gas-phase silylation Co(acac)2 + SiH4 → Co(SiH3)(acac) + Hacac, Hacac: acetylacetone (enol), acac: acetylacetonate by transition-state theory with Eckart tunneling on ωB97M-V//ωB97X-D3(BJ) (remark: not checked against measurements) -> common logarithm of the limiting high-pressure reaction probability per collision at 100 °C -25.8, common logarithm of the limiting high-pressure reaction probability per collision at 200 °C -21.0, common logarithm of the limiting high-pressure reaction probability per collision at 300 °C -17.8, common logarithm of the limiting high-pressure reaction probability per collision at 400 °C -15.6
acid hydrolysis of the Si-O bond in SiF<sub>3</sub>-OH by aqueous H<sub>3</sub>O⁺, 3 additional explicit water molecules, 1 M etchant, associative mechanism by LC-ωPBE-D3(BJ)/SMD//B3LYP-D4 (remark: this method missed its lab check; probably too high, as the hydronium must stay beside the bond) -> Gibbs free energy change from the separated reactants to the product complex at 25 °C 33.4 kJ/mol
short-circuited Ru(0001)/Pca2_1-Hf<sub>0.5</sub>Zr<sub>0.5</sub>O<sub>2</sub>(111)/Ru(0001) heterostructure, 6 cation planes thick, ordered alloy, hcp Ru strained to fit the film, abrupt single-domain model, polarization counted from cubic fluorite, with 1/2 O added for each outermost cation at its top interface by PBEsol on r2SCAN+rVV10 geometries (remark: not checked against measurements; such voltages were far off in lab checks, mostly with the wrong sign) -> top-minus-bottom electron barrier asymmetry at D = 0, expressed as a voltage 0.33 V
the reaction Mo((CH3)3CN)(N(CH3)2)2* → Mo(N(CH3)2)2* + (CH3)3CN* on Mo/N-terminated β-Mo2N(001) by harmonic transition-state theory on RPBE//rev-vdW-DF2 (remark: the program warned about an electronic state; the barrier may be too low, as DFT didn't follow the whole path) -> log10 of the forward rate coefficient in s⁻¹ at 200 °C 4.4, log10 of the forward rate coefficient in s⁻¹ at 300 °C 5.9, log10 of the forward rate coefficient in s⁻¹ at 400 °C 6.9, log10 of the reverse rate coefficient in s⁻¹ per surface site at 300 °C, for unit coverages of the reacting species 3.1
gaseous In(NHMe)2, name: bis(methylamido)indium by ωB97M-V//ωB97X-D3(BJ) (remark: not checked against measurements) -> adiabatic ionization energy (AIE) 6.43 eV
PtAl in P2<sub>1</sub>3, freestanding 1.13-nm-thick (111)-oriented thin film, [1-21] transport at 300 K, 16 atomic planes, top and bottom surfaces differ, upper one terminated by Pt and cut 0.87 Å above the nearest underlying Al plane by RPBE on rescaled r2SCAN geometries (remark: not checked against measurements) -> ballistic conductance per unit width G/W 3.37 G₀/nm, area-normalized ballistic conductance 0.229 ×10¹⁵ S/m², conductance per unit cross section relative to bulk in the ballistic limit 0.989, conductivity relative to bulk at the same constant relaxation time 0.545
clean Si(001)-2×1 terminated by a monolayer of Ge, reaction GeH4(g) → GeH3* + H* (dissociative adsorption) at the two atoms of one dimer (bare Ge and bare Ge), periodic surface cell, 2.36 nm² by RPBE//r2SCAN+rVV10 (remark: not checked against measurements) -> adsorption energy before reaction (negative if bound) 0.03 eV, product energy referenced to the separated reactants -1.03 eV
O-vacancy defect near the interface of an amorphous Al<sub>2</sub>O<sub>3</sub> film on amorphous In<sub>3</sub>GaZn<sub>2</sub>O<sub>8</sub>, at a depth of 3.2 Å in amorphous Al<sub>2</sub>O<sub>3</sub> from interface 2, 3-fold coordinated by Al by r2SCAN (remark: one site in one model; shallow levels aren't counted; a nearby site is lower; a lower state of another sort isn't counted; a lower structure may be missing) -> lowest-formation-energy charge state across the whole amorphous In<sub>3</sub>GaZn<sub>2</sub>O<sub>8</sub> band gap 2 e
As DB (AsGaIn back-bonded) near Al<sub>2</sub>O<sub>3</sub>/In<sub>0.5</sub>Ga<sub>0.5</sub>As(001) with As termination, top interface Al<sub>2</sub>O<sub>3</sub>/In<sub>0.5</sub>Ga<sub>0.5</sub>As(001) with As termination, no. 1, 0.9 Å on the In<sub>0.5</sub>Ga<sub>0.5</sub>As side by r2SCAN (remark: one site in one model; shallow levels aren't counted) -> sole stable charge state within the In<sub>0.5</sub>Ga<sub>0.5</sub>As band gap -1 e
SiO<sub>2</sub> glass, one He atom by transition-state theory on r2SCAN+rVV10 (remark: not checked against measurements; a learned potential made the glass; uncertain by an order of magnitude or more) -> base-10 logarithm of the dilute-gas permeability P in mol/(m s Pa) at 25 °C, median across 5 cells -16.6
clean (0001) surface of ruthenium, one impact of a neutral 25 eV F atom, arriving at 90° to the surface plane, directed at a point 0.1 Å from the highest ruthenium atom, line of approach 0.10 Å from top Ru and 1.48 Å from Ru 2.0 Å down from the top, target at 0 K, depths beneath the host's outermost atom, negative toward the vacuum by r2SCAN molecular dynamics (remark: one trajectory, not a mean) -> nearest-neighbor distance d<sub>NN</sub> of the projectile at 0.5 fs 2.96 Å, nearest-neighbor distance d<sub>NN</sub> of the projectile at 4.3 fs 2.33 Å, nearest-neighbor distance d<sub>NN</sub> of the projectile at 8 fs 1.70 Å, nearest-neighbor distance d<sub>NN</sub> of the projectile at 12.4 fs 1.17 Å, nearest-neighbor distance d<sub>NN</sub> of the projectile at 14.6 fs 1.31 Å, nearest-neighbor distance d<sub>NN</sub> of the projectile at 20.1 fs 2.23 Å
initially clean α-MoO<sub>3</sub>(010) surface with 1.5 O atoms per nm² each replaced by 2 F, 1.29 nm^2 surface supercell by r2SCAN+rVV10 (remark: from a provisional projection; the slab may be too thin) -> F-Mo ICOHP (avg.), added F attached to 1 Mo -5.64 eV, ICOBI_avg (F–Mo) for added F with 1 F–Mo bonds 0.71
amorphous SiCN:H dielectric whose H atomic fraction is 21% (represented by Si<sub>46</sub>N<sub>32</sub>C<sub>26</sub>H<sub>28</sub>), reaction Si-C + NH3 → Si-NH2 + H-C of one molecule with one Si-C bond, attack on Si bonded to 2 N and 2 C, cleaving one typical 1.9 Å bond to C that carries 2 H and 2 Si, at 107°, 110° and 112° to that bond by r2SCAN+rVV10 (remark: not checked against measurements; the glass is a bond-switching model; other bonds change too; this glass's gap and easiest reactions may be those of defects) -> initial-state energy (molecule next to the bond) referenced to the free gas and the bare glass 1.75 eV
4H-silicon carbide, W-for-Si substitution, quasi-cubic Si site, spin moment 1 μB in charge state +1 and 2 μB in charge state 0 by HSE06 + one-dimensional multiphonon theory (remark: other routes probably dominate; such values missed their lab check badly, and real capture can be far faster) -> direct non-radiative multiphonon capture cross-section for electrons at 300 K, defect initially in charge state +1 3.8e-20 cm², direct non-radiative multiphonon capture cross-section for electrons at 150 K, defect initially in charge state +1 4.1e-20 cm², direct non-radiative multiphonon capture cross-section for electrons at 450 K, defect initially in charge state +1 6.3e-20 cm², electron trapping coefficient at 300 K via direct multiphonon emission, trap charge state +1 prior to capture 7.4e-13 cm³/s, E<sub>σ</sub> for electron capture near 300 K, initial charge state q = +1 0.02 eV
amorphous HfO<sub>2</sub> with 6.7×10¹⁴ OH/cm², bis(cyclopentadienyl)dimethylhafnium adsorbed on a full inhibitor layer of trimethoxy(propyl)silane (bound by Si(nPr)(OMe)3 + H* → SiC5H13O2* + CH4O; 2.5 per nm²), less one molecule per cell,, simulation cell cross-section 1.19 nm² by transition-state theory on r2SCAN+rVV10 (remark: not checked against measurements; one patch of a glass that a learned potential made; with estimated vibrations) -> Arrhenius desorption activation energy of the intact molecule at 250 °C 0.93 eV, log10 A (s⁻¹), molecular desorption, 250 °C 17.8, 150 °C rate constant for desorption as the intact molecule, as log10(k/s⁻¹) 6.7, 250 °C rate constant for desorption as the intact molecule, as log10(k/s⁻¹) 8.9, 350 °C rate constant for desorption as the intact molecule, as log10(k/s⁻¹) 10.3
change from [Hf(NH<sub>3</sub>)(OH)<sub>4</sub>(H<sub>2</sub>O)] (distorted octahedron, spin multiplicity 1) to [Hf(NH<sub>3</sub>)(OH)<sub>4</sub>] (trigonal bipyramid, spin multiplicity 1) in aqueous medium, atom balance closed with H2O(liq) by r2SCAN-D4/SMD//B3LYP-D4 with no outer waters (remark: not checked against measurements) -> standard Gibbs free energy change at 25 °C 11.9 kJ/mol
adsorbate-free (111) surface of CoSi<sub>2</sub> with Si/Co/Si as its top three atomic layers, surface Si atom (bonded to 3 Co and Si, and to C of the adsorbate; level with the adsorbate-free surface's top heavy atom) beside intact adsorbed HCHO, surface coverage 0.91 nm⁻² by RPBE ΔSCF on r2SCAN+rVV10 geometries (remark: its lab check passed, but had no case like this) -> Si 2p3/2 BE (vs. E<sub>F</sub>, one-point calibration to experiment) 99.08 eV, binding energy offset of the silicon 2p3/2 photoemission peak from the substrate's own peak -0.42 eV
elementary step cyclo[CH<sub>2</sub>CH<sub>2</sub>CHCHCH]* → CpH* + H* over Cu(111) by harmonic transition-state theory on r2SCAN+rVV10//rev-vdW-DF2 (remark: the same calculation in rev-vdW-DF2 missed its lab check on barriers) -> log10 of the forward rate coefficient in s⁻¹ at 200 °C 8.2, log10 of the forward rate coefficient in s⁻¹ at 300 °C 9.1, log10 of the forward rate coefficient in s⁻¹ at 400 °C 9.8, log10 of the reverse rate coefficient in s⁻¹ per surface site at 300 °C, for unit coverages of the reacting species 7.8
amorphous InGaZnO<sub>4</sub> cooled from the melt at 3 K/ps, Ga atom (bonded to 5 O; 3.50 Å from the defect) at an O vacancy (charge 0; the missing O was bonded to 1 In, 1 Ga and 2 Zn; nearest metals In at 1.5 Å, Ga at 1.8 Å, Zn at 2.2 Å, Zn at 2.7 Å and Ga at 3.5 Å) by r2SCAN (remark: not checked against measurements; a learned potential made the glass; includes a lasting rearrangement of the glass; with the core hole its sign may differ) -> initial-state Ga 1s binding energy relative to the average for gallium in the defect-free film 0.10 eV, initial-state Ga 1s core-level binding energy shift relative to the same atom in the defect-free structure 0.06 eV
a-SiC:H with 42 at.% H (modeled as Si<sub>40</sub>C<sub>44</sub>H<sub>60</sub>), reaction Si-CH3 + NH3 → Si-NH2 + CH4 of one molecule with one Si-CH3 bond, at one 1.87 Å bond picked for a low transition state, with the attacked Si bonded to 1 H and 3 C, and the leaving C to 3 H and 1 Si at angles of 107°, 112° and 114° to the bond by transition-state theory on r2SCAN+rVV10 (remark: not checked against measurements; the glass is a bond-switching model; may be several orders of magnitude too high; no tunnelling or back reaction) -> base-10 logarithm of the unimolecular rate constant in s⁻¹ for reaction of the pre-reactive complex at 25 °C -17.6, log₁₀ k<sub>eff</sub> (effective rate per bond in s⁻¹, equilibrium with 1 bar gas, 25 °C) -24.0
thermal ALD of RuSi with RuF5 as the first precursor and SiH3N(CH3)2 as the co-reactant on the Ru/Si-terminated (110) face of CsCl-structured RuSi, doses: 10 Pa for 2 s then 100 Pa for 10 s, with 5 s purges by a mean-field microkinetic model on optB88-vdW//rev-vdW-DF2 (worse than guessing on published processes) (remark: this model missed its lab check; some by-products' volatility is assumed; saturation is unsure, as dense layers rebuild the surface; self-limited growth, off the film's composition, with solid C favoured; may be a numerical spike; the outcome rests on a by-product's vapour pressure, which is very unsure) -> net growth per cycle of ruthenium at a deposition temperature of 200 °C 1.4 atoms/nm², net growth per cycle of silicon at a deposition temperature of 200 °C 2.1 atoms/nm²
two-atom system of uncharged Nb and Au in free space, lowest-energy state found, classical scattering from the repulsive branch, as a function of c.m. collision energy by scalar-relativistic MP2 (remark: not checked against measurements) -> diffusion cross section at 100 eV 5.13 Å², diffusion cross section at 300 eV 3.41 Å²
Pt5AgSi in P4/mmm by RPBE + Boltzmann transport (remark: the same calculation in r2SCAN missed its lab check) -> a-axis phonon-limited resistivity at 295 K 14.0 μΩ-cm, c-axis phonon-limited resistivity at 295 K 17.6 μΩ-cm, ρ<sub>ph</sub>,avg at 295 K (average over directions) 15.1 μΩ-cm
two-atom system of uncharged Ga and Sr in free space, head-on approach along the lowest potential curve found, at the stated c.m. energy by scalar-relativistic r2SCAN (remark: not checked against measurements) -> closest-approach distance at 1 eV 2.218 Å, closest-approach distance at 3 eV 2.016 Å, closest-approach distance at 10 eV 1.700 Å, closest-approach distance at 30 eV 1.390 Å, closest-approach distance at 100 eV 1.079 Å, closest-approach distance at 300 eV 0.827 Å